First-principles data

Crystal & Case & Method & Remark & Result \\
\hline
beta-Si$_3$N$_4$ & interstitial Si ($\mathrm{Si_{i}}$), charge state -3, total spin S = 1/2, approx. point group C3h & r²SCAN on HSE06 geometries & - & integrated spin density summed over all N sites 0.30 electrons; integrated spin density summed over all Si sites 0.70 electrons \\
amorphous SiOCN (hydrogen content 11 at.%, cell composition Si$_{40}$O$_{40}$N$_{18}$C$_{10}$H$_{14}$) & reaction Si-O + HF → Si-F + H-O of one molecule with one Si-O bond, at a single typical bond 1.63 Å long, where the attacked Si has 2 Si–O, 1 Si–N and 1 Si–C bonds and the leaving O has 2 O–Si bonds 126° apart & r²SCAN on r²SCAN+rVV10 geometries & not checked against measurements; the glass is a bond-switching model & energy of the unreacted molecule adjacent to the bond vs. the isolated molecule and guest-free glass -0.63 eV \\